Relaxed structures from a DFT study of interstitial Ti at the perfect screw dislocation in Ge (Fd-3m)

They can include metastable forms and reference structures, such as a clean host or a free molecule. Learned potentials proposed many of the starting structures, and made any amorphous part.

The defect in the dipole's cell (Ge576Ti, charge +1, net moment 1 μB), relaxed in r2SCAN:
577
Lattice="21.2816 -19.7002 2.0054 20.7081 19.7002 -2.014 0 0 16.0607" pbc="T T T"
Ge 30.17 10.254 -1.005
Ge 27.836 9.482 -0.775
Ge 13.866 6.904 -0.663
Ge 13.871 9.364 -0.729
Ge 25.52 6.196 -0.56
Ge 16.189 10.203 -0.584
Ge 23.175 10.287 -0.568
Ge 16.19 12.663 -0.55
Ge 25.487 13.592 -0.61
Ge 18.553 6.139 -0.49
Ge 20.867 6.984 -0.479
Ge 20.857 9.444 -0.524
Ge 23.167 12.748 -0.515
Ge 18.504 13.507 -0.471
Ge 18.586 3.682 -0.343
Ge 18.481 15.965 -0.332
Ge 20.785 16.823 -0.311
Ge 14.19 -0.473 0.048
Ge 16.448 0.382 -0.033
Ge 40.831 0.409 -0.002
Ge 20.715 19.278 -0.049
Ge 5.835 0.471 0.085
Ge 30.054 0.555 0.311
Ge 25.739 -3.67 0.413
Ge 14.115 -2.937 0.374
Ge 5.713 2.919 0.374
Ge 36.081 3.633 0.404
Ge 33.767 2.772 0.532
Ge 28.056 -2.824 0.562
Ge 8.046 3.667 0.63
Ge 11.825 -6.294 0.747
Ge 11.836 -3.874 0.668
Ge 8.044 6.146 0.733
Ge 30.465 -6.989 0.874
Ge 31.348 6.974 0.875
Ge 31.358 9.436 0.95
Ge 10.359 9.411 1.012
Ge 9.472 -6.986 1.083
Ge 10.359 6.945 1.092
Ge 32.796 -6.231 1.228
Ge 28.996 6.277 1.207
Ge 12.699 10.173 1.243
Ge 32.817 -3.778 1.33
Ge 28.987 3.855 1.277
Ge 26.673 10.298 1.28
Ge 26.673 12.763 1.344
Ge 7.064 -2.775 1.439
Ge 12.753 2.799 1.405
Ge 15.049 6.111 1.398
Ge 17.363 9.4 1.441
Ge 24.349 9.474 1.422
Ge 22.039 6.17 1.537
Ge 17.371 6.942 1.492
Ge 24.353 7.015 1.456
Ge 19.679 10.243 1.485
Ge 19.67 12.701 1.531
Ge 15.018 13.471 1.45
Ge 21.983 13.546 1.52
Ge 4.749 -3.641 1.562
Ge 35.126 -2.95 1.59
Ge 26.708 2.92 1.588
Ge 15.07 3.648 1.551
Ge 10.754 -0.566 1.674
Ge 19.758 2.859 1.702
Ge 22.063 3.711 1.677
Ge 21.95 16.003 1.666
Ge 35.085 -0.497 1.883
Ge 26.637 0.456 1.927
Ge 17.535 -0.451 2.039
Ge 24.376 -0.397 2
Ge 2.29 0.439 1.992
Ge 12.972 0.371 1.964
Ge 19.833 0.406 1.987
Ge 37.371 0.38 1.989
Ge 6.971 -0.341 2.116
Ge 20.047 -16.836 2.273
Ge 22.351 -15.982 2.297
Ge 22.232 -3.698 2.305
Ge 17.593 -2.908 2.279
Ge 24.536 -2.843 2.35
Ge 22.321 -13.524 2.434
Ge 19.952 -6.999 2.44
Ge 22.266 -6.155 2.45
Ge 15.286 -3.754 2.384
Ge 37.274 2.829 2.353
Ge 4.544 3.74 2.389
Ge 17.66 -12.76 2.477
Ge 24.636 -12.686 2.511
Ge 17.648 -10.299 2.529
Ge 24.631 -10.226 2.545
Ge 19.966 -9.458 2.485
Ge 15.299 -6.21 2.524
Ge 15.339 -13.6 2.57
Ge 26.95 -6.928 2.619
Ge 10.625 -2.891 2.614
Ge 12.984 -9.494 2.736
Ge 26.948 -9.385 2.685
Ge 12.987 -7.043 2.742
Ge 29.298 -3.668 2.686
Ge 32.549 3.656 2.655
Ge 29.289 -6.139 2.81
Ge 9.2 3.006 2.765
Ge 32.546 6.123 2.802
Ge 30.084 0.609 2.911
Ge 9.101 0.596 3.049
Ge 30.174 10.269 3.015
Ge 33.992 -7.079 3.243
Ge 8.298 -6.129 3.162
Ge 30.203 3.016 3.199
Ge 11.549 6.111 3.172
Ge 8.316 -3.654 3.283
Ge 31.632 -2.966 3.308
Ge 11.552 3.64 3.317
Ge 27.837 7.035 3.271
Ge 13.866 9.394 3.306
Ge 27.841 9.49 3.264
Ge 13.872 6.928 3.369
Ge 16.192 10.208 3.435
Ge 23.172 10.278 3.446
Ge 25.485 13.576 3.396
Ge 18.546 6.131 3.525
Ge 25.521 6.203 3.459
Ge 20.862 6.976 3.534
Ge 20.855 9.435 3.49
Ge 16.187 12.665 3.468
Ge 23.166 12.737 3.498
Ge 18.499 13.513 3.549
Ge 36.292 -3.771 3.593
Ge 3.545 -2.838 3.633
Ge 16.262 2.82 3.619
Ge 25.537 3.745 3.587
Ge 38.595 -2.914 3.7
Ge 23.233 2.895 3.705
Ge 18.575 3.672 3.67
Ge 18.473 15.973 3.689
Ge 20.778 16.827 3.712
Ge 27.974 -0.337 3.883
Ge 38.544 -0.458 3.96
Ge 3.377 -0.394 3.989
Ge 21.002 -0.419 4.022
Ge 16.308 0.374 3.992
Ge 23.283 0.442 3.991
Ge 34.029 0.397 3.967
Ge 40.841 0.404 4.005
Ge 20.695 19.28 4
Ge 31.842 -0.62 4.052
Ge 13.989 -0.488 4.101
Ge 5.635 0.459 4.069
Ge 23.521 -16.807 4.278
Ge 18.874 -16.02 4.318
Ge 18.762 -3.729 4.304
Ge 21.067 -2.874 4.28
Ge 18.789 -6.187 4.441
Ge 25.741 -3.639 4.421
Ge 14.112 -2.936 4.389
Ge 5.712 2.922 4.392
Ge 36.084 3.655 4.423
Ge 18.838 -13.561 4.462
Ge 25.806 -13.503 4.521
Ge 21.154 -12.716 4.452
Ge 21.141 -10.256 4.495
Ge 23.46 -9.415 4.536
Ge 16.475 -7.026 4.519
Ge 23.451 -6.952 4.483
Ge 28.06 -2.774 4.535
Ge 14.168 -12.78 4.625
Ge 16.48 -9.485 4.552
Ge 25.771 -6.107 4.578
Ge 11.779 -3.685 4.645
Ge 33.767 2.816 4.554
Ge 28.127 -12.69 4.696
Ge 14.165 -10.325 4.692
Ge 28.125 -10.233 4.709
Ge 11.781 -6.164 4.748
Ge 7.991 3.859 4.687
Ge 7.999 6.279 4.764
Ge 30.46 -6.993 4.888
Ge 31.355 6.959 4.879
Ge 30.455 -9.453 4.964
Ge 10.361 9.427 5.026
Ge 31.357 9.425 4.959
Ge 9.466 -6.965 5.109
Ge 10.355 6.965 5.1
Ge 32.813 -6.306 5.223
Ge 29.032 6.18 5.224
Ge 32.83 -3.885 5.305
Ge 29.032 3.715 5.3
Ge 12.687 10.213 5.286
Ge 26.661 10.31 5.299
Ge 7.075 -2.817 5.42
Ge 15.051 6.089 5.414
Ge 24.345 9.471 5.439
Ge 26.659 12.767 5.367
Ge 12.764 2.759 5.453
Ge 17.37 6.935 5.51
Ge 24.348 7.012 5.473
Ge 17.365 9.397 5.458
Ge 19.684 10.24 5.499
Ge 19.677 12.701 5.542
Ge 15.016 13.477 5.471
Ge 21.993 13.549 5.532
Ge 4.757 -3.663 5.565
Ge 35.106 -2.955 5.596
Ge 26.713 2.925 5.597
Ge 15.08 3.622 5.572
Ge 22.034 6.171 5.551
Ge 9.071 0.55 5.691
Ge 19.754 2.859 5.713
Ge 22.059 3.714 5.689
Ge 21.963 16.009 5.676
Ge 35.154 -0.495 5.921
Ge 26.826 0.477 5.905
Ge 17.538 -0.454 6.004
Ge 6.856 -0.389 5.981
Ge 24.508 -0.381 6.003
Ge 19.823 0.404 5.974
Ge 37.417 0.378 6.022
Ge 12.853 0.325 6.13
Ge 2.288 0.437 6.063
Ge 20.048 -16.841 6.288
Ge 22.354 -15.992 6.31
Ge 22.247 -3.686 6.322
Ge 17.587 -2.909 6.285
Ge 22.327 -13.532 6.448
Ge 15.283 -3.758 6.402
Ge 24.558 -2.828 6.371
Ge 37.274 2.825 6.364
Ge 4.541 3.741 6.402
Ge 17.663 -12.749 6.494
Ge 24.642 -12.69 6.526
Ge 17.652 -10.289 6.546
Ge 19.97 -9.449 6.503
Ge 19.96 -6.99 6.459
Ge 15.301 -6.215 6.53
Ge 22.276 -6.145 6.467
Ge 15.345 -13.585 6.594
Ge 24.631 -10.231 6.559
Ge 26.944 -6.949 6.626
Ge 31.618 -0.588 6.612
Ge 9.201 2.874 6.631
Ge 12.979 -9.49 6.718
Ge 26.957 -9.416 6.692
Ge 12.979 -7.031 6.705
Ge 29.249 -3.659 6.675
Ge 32.53 3.654 6.689
Ge 29.268 -6.131 6.814
Ge 10.627 -3.021 6.778
Ge 32.533 6.127 6.823
Ge 30.171 10.252 7.026
Ge 10.725 -0.612 7.064
Ge 8.278 -6.127 7.188
Ge 31.595 -2.975 7.202
Ge 11.528 6.108 7.178
Ge 33.972 -7.023 7.297
Ge 8.276 -3.657 7.332
Ge 30.21 2.928 7.291
Ge 11.512 3.634 7.299
Ge 27.837 7.022 7.253
Ge 13.871 9.365 7.306
Ge 27.84 9.475 7.259
Ge 13.865 6.905 7.372
Ge 16.189 10.205 7.448
Ge 25.49 13.589 7.423
Ge 18.556 6.137 7.543
Ge 25.523 6.194 7.469
Ge 20.86 9.441 7.508
Ge 23.177 10.285 7.464
Ge 16.19 12.666 7.482
Ge 23.17 12.746 7.516
Ge 36.281 -3.768 7.597
Ge 3.568 -2.841 7.638
Ge 16.283 2.825 7.645
Ge 25.538 3.737 7.606
Ge 20.87 6.982 7.553
Ge 18.505 13.507 7.559
Ge 38.582 -2.911 7.725
Ge 23.23 2.893 7.713
Ge 18.588 3.68 7.689
Ge 18.48 15.965 7.696
Ge 20.785 16.823 7.718
Ge 33.771 0.352 7.851
Ge 38.513 -0.458 8.011
Ge 3.521 -0.392 8.011
Ge 20.987 -0.419 8.016
Ge 27.899 -0.354 8.023
Ge 16.449 0.38 7.999
Ge 23.291 0.437 7.965
Ge 40.801 0.408 8.042
Ge 20.714 19.278 7.976
Ge 14.191 -0.474 8.081
Ge 5.839 0.472 8.117
Ge 30.133 0.605 8.078
Ge 23.515 -16.805 8.305
Ge 18.872 -16.019 8.331
Ge 18.757 -3.723 8.316
Ge 21.065 -2.873 8.292
Ge 25.749 -3.653 8.439
Ge 14.115 -2.937 8.405
Ge 5.715 2.921 8.405
Ge 36.067 3.636 8.428
Ge 18.839 -13.561 8.474
Ge 25.809 -13.5 8.546
Ge 21.154 -12.718 8.463
Ge 21.143 -10.259 8.508
Ge 16.466 -7.025 8.535
Ge 23.451 -6.956 8.499
Ge 18.782 -6.182 8.455
Ge 14.154 -12.762 8.641
Ge 16.475 -9.483 8.569
Ge 23.46 -9.417 8.55
Ge 25.771 -6.117 8.591
Ge 28.065 -2.788 8.581
Ge 33.747 2.778 8.566
Ge 14.148 -10.296 8.705
Ge 11.836 -3.875 8.699
Ge 8.048 3.671 8.66
Ge 28.122 -12.665 8.763
Ge 28.122 -10.21 8.755
Ge 11.826 -6.295 8.778
Ge 8.045 6.151 8.763
Ge 30.44 -6.969 8.898
Ge 31.349 6.967 8.905
Ge 30.46 -9.44 8.981
Ge 10.357 9.421 9.039
Ge 31.357 9.43 8.98
Ge 9.472 -6.986 9.114
Ge 10.36 6.952 9.12
Ge 29.005 6.245 9.241
Ge 32.751 -6.166 9.252
Ge 29.001 3.812 9.304
Ge 12.69 10.202 9.26
Ge 26.677 10.289 9.315
Ge 32.773 -3.66 9.366
Ge 12.754 2.798 9.435
Ge 15.052 6.106 9.426
Ge 26.675 12.758 9.378
Ge 7.066 -2.775 9.469
Ge 17.372 6.942 9.522
Ge 24.358 7.011 9.488
Ge 17.365 9.401 9.471
Ge 24.351 9.471 9.454
Ge 19.681 10.242 9.514
Ge 15.014 13.484 9.474
Ge 21.985 13.546 9.548
Ge 4.752 -3.643 9.593
Ge 35.122 -2.948 9.62
Ti 31.847 -0.681 9.611
Ge 26.71 2.92 9.618
Ge 15.072 3.645 9.58
Ge 22.042 6.168 9.568
Ge 19.673 12.7 9.559
Ge 10.755 -0.567 9.706
Ge 19.762 2.858 9.733
Ge 22.069 3.708 9.707
Ge 21.953 16.003 9.693
Ge 34.955 -0.499 9.911
Ge 24.41 -0.393 10.027
Ge 2.29 0.44 10.019
Ge 12.972 0.37 9.995
Ge 19.842 0.404 10.015
Ge 37.289 0.397 10.024
Ge 26.683 0.46 9.962
Ge 17.541 -0.453 10.069
Ge 6.976 -0.341 10.146
Ge 20.038 -16.837 10.307
Ge 22.345 -15.983 10.329
Ge 22.237 -3.696 10.336
Ge 17.595 -2.91 10.309
Ge 15.287 -3.755 10.414
Ge 24.545 -2.841 10.382
Ge 37.245 2.843 10.389
Ge 4.545 3.741 10.418
Ge 22.319 -13.525 10.465
Ge 17.655 -12.762 10.507
Ge 24.634 -12.685 10.541
Ge 19.965 -9.458 10.515
Ge 19.954 -6.998 10.47
Ge 22.269 -6.154 10.481
Ge 15.331 -13.596 10.599
Ge 17.646 -10.3 10.559
Ge 24.631 -10.224 10.575
Ge 15.3 -6.212 10.554
Ge 10.626 -2.892 10.646
Ge 26.948 -9.38 10.716
Ge 26.945 -6.92 10.651
Ge 29.291 -3.646 10.712
Ge 32.518 3.634 10.697
Ge 12.983 -9.497 10.766
Ge 12.987 -7.046 10.772
Ge 29.281 -6.124 10.846
Ge 9.201 3.007 10.794
Ge 32.535 6.107 10.836
Ge 30.175 10.263 11.047
Ge 9.104 0.597 11.079
Ge 8.299 -6.13 11.194
Ge 30.082 0.507 11.183
Ge 30.181 2.94 11.245
Ge 11.549 6.113 11.199
Ge 33.977 -7.036 11.26
Ge 8.316 -3.655 11.314
Ge 11.553 3.642 11.345
Ge 27.848 7.009 11.308
Ge 13.865 9.399 11.318
Ge 27.846 9.473 11.297
Ge 31.569 -2.821 11.423
Ge 13.872 6.932 11.388
Ge 25.484 13.577 11.425
Ge 25.524 6.199 11.492
Ge 20.855 9.435 11.52
Ge 16.191 10.213 11.46
Ge 23.173 10.277 11.476
Ge 16.185 12.672 11.494
Ge 23.166 12.737 11.527
Ge 36.292 -3.758 11.632
Ge 16.264 2.819 11.648
Ge 25.543 3.741 11.623
Ge 18.547 6.131 11.554
Ge 20.863 6.976 11.563
Ge 18.499 13.515 11.573
Ge 38.597 -2.91 11.727
Ge 3.547 -2.837 11.661
Ge 23.238 2.893 11.738
Ge 18.576 3.671 11.699
Ge 18.479 15.975 11.715
Ge 20.783 16.828 11.737
Ge 38.525 -0.453 11.973
Ge 3.381 -0.393 12.013
Ge 21.011 -0.421 12.05
Ge 27.933 -0.372 11.975
Ge 16.309 0.372 12.02
Ge 23.297 0.438 12.017
Ge 40.831 0.407 12.017
Ge 20.699 19.281 12.012
Ge 13.99 -0.489 12.13
Ge 33.906 0.378 12.075
Ge 5.638 0.459 12.095
Ge 23.521 -16.807 12.307
Ge 18.86 -16.026 12.35
Ge 18.762 -3.731 12.334
Ge 21.069 -2.876 12.31
Ge 14.112 -2.938 12.419
Ge 5.713 2.922 12.421
Ge 18.829 -13.565 12.493
Ge 21.147 -12.721 12.483
Ge 21.136 -10.261 12.525
Ge 16.473 -7.03 12.549
Ge 23.444 -6.96 12.516
Ge 18.787 -6.189 12.471
Ge 25.733 -3.654 12.459
Ge 36.063 3.65 12.467
Ge 25.807 -13.502 12.551
Ge 16.476 -9.49 12.583
Ge 23.456 -9.421 12.568
Ge 25.763 -6.118 12.615
Ge 28.053 -2.803 12.591
Ge 33.737 2.818 12.605
Ge 14.158 -12.79 12.658
Ge 28.128 -12.687 12.725
Ge 14.16 -10.333 12.724
Ge 28.127 -10.228 12.739
Ge 11.779 -3.688 12.675
Ge 31.688 -0.484 12.667
Ge 7.992 3.859 12.715
Ge 11.781 -6.167 12.779
Ge 8 6.278 12.793
Ge 30.461 -6.983 12.919
Ge 31.35 6.949 12.915
Ge 30.456 -9.446 12.994
Ge 31.355 9.417 12.992
Ge 9.466 -6.969 13.14
Ge 10.355 6.965 13.128
Ge 10.363 9.426 13.054
Ge 32.811 -6.273 13.246
Ge 32.839 -3.841 13.345
Ge 29.034 6.148 13.273
Ge 12.693 10.206 13.299
Ge 26.66 10.311 13.325
Ge 29.039 3.67 13.363
Ge 15.049 6.093 13.438
Ge 26.658 12.768 13.395
Ge 7.074 -2.816 13.45
Ge 12.764 2.76 13.482
Ge 17.369 6.937 13.537
Ge 24.348 7.012 13.504
Ge 17.363 9.399 13.484
Ge 24.344 9.471 13.469
Ge 19.682 10.242 13.527
Ge 15.02 13.481 13.497
Ge 4.756 -3.662 13.594
Ge 35.123 -2.929 13.638
Ge 26.709 2.915 13.64
Ge 15.079 3.625 13.599
Ge 22.034 6.172 13.581
Ge 19.674 12.703 13.57
Ge 21.99 13.55 13.56
Ge 9.07 0.55 13.72
Ge 19.754 2.859 13.743
Ge 22.059 3.714 13.719
Ge 21.963 16.011 13.705
Ge 17.538 -0.455 14.031
Ge 35.191 -0.471 13.961
Ge 6.854 -0.388 14.01
Ge 19.823 0.404 14
Ge 37.448 0.386 14.045
Ge 26.793 0.466 13.966
Ge 24.486 -0.391 14.051
Ge 2.291 0.438 14.082
Ge 12.853 0.325 14.158
Ge 20.045 -16.841 14.316
Ge 22.353 -15.993 14.338
Ge 17.586 -2.909 14.315
Ge 15.282 -3.759 14.432
Ge 22.241 -3.692 14.355
Ge 24.551 -2.838 14.408
Ge 37.281 2.829 14.395
Ge 4.542 3.739 14.43
Ge 22.325 -13.533 14.477
Ge 17.656 -12.754 14.527
Ge 19.966 -9.454 14.534
Ge 19.955 -6.995 14.49
Ge 22.27 -6.151 14.499
Ge 15.335 -13.59 14.63
Ge 24.64 -12.693 14.556
Ge 17.647 -10.294 14.577
Ge 24.629 -10.235 14.59
Ge 15.299 -6.217 14.561
Ge 26.955 -9.424 14.725
Ge 12.977 -7.035 14.736
Ge 26.943 -6.959 14.661
Ge 29.263 -3.685 14.726
Ge 9.201 2.874 14.661
Ge 32.505 3.635 14.745
Ge 12.976 -9.496 14.75
Ge 10.626 -3.02 14.808
Ge 29.27 -6.151 14.859
Ge 32.523 6.113 14.861
Ge 10.725 -0.611 15.093
Ge 8.278 -6.126 15.218
Ge 31.801 -0.682 15.227
Ge 11.528 6.108 15.207
Ge 33.983 -7.038 15.311
Ge 31.621 -3.092 15.308
Ge 11.512 3.634 15.328
Ge 27.831 7.031 15.278
Ge 8.275 -3.657 15.362
Ge 30.194 2.866 15.39
Ge 36.293 -3.763 15.636
Ge 25.533 3.739 15.64
Ge 3.567 -2.839 15.667
Ge 16.28 2.829 15.674
Ge 23.226 2.893 15.746
Ge 38.595 -2.91 15.75
Ge 38.558 -0.458 16.028
Ge 3.515 -0.392 16.038
Ge 20.97 -0.421 16.048
Ge 33.92 0.335 15.966
Ge 23.266 0.437 16
Ge 27.845 -0.398 16.073
Ge 23.516 -16.805 16.332
Ge 18.753 -3.725 16.346
Ge 21.059 -2.875 16.322
Ge 18.877 -16.016 16.361
Ge 18.841 -13.559 16.505
Ge 21.155 -12.718 16.493
Ge 21.141 -10.261 16.538
Ge 23.446 -6.963 16.53
Ge 18.778 -6.185 16.486
Ge 25.808 -13.503 16.576
Ge 16.471 -9.488 16.6
Ge 23.458 -9.421 16.581
Ge 16.463 -7.028 16.566
Ge 25.766 -6.13 16.624
Ge 14.146 -12.773 16.678
Ge 14.144 -10.304 16.738
Ge 28.122 -12.67 16.793
Ge 28.123 -10.218 16.786
Ge 30.461 -9.452 17.013
